Crystal & Functional & Remark & E(substitutional Ti) − E(most stable Ti state there) [eV] & Energy of the Ti–vacancy pair on the Al lattice sites above the Ti ground-state configuration there [eV] & Relative stability of the Ti interstitial/interstitialcy (energy above the lowest-energy Ti state there) [eV] \\
\hline
intergranular titanium diffusion along the Σ3(112)[1-10] symmetrical tilt boundary in fcc aluminum & RPBE & the same calculation in r2SCAN missed its lab check & 0.00 & 0.41 & 0.68 \\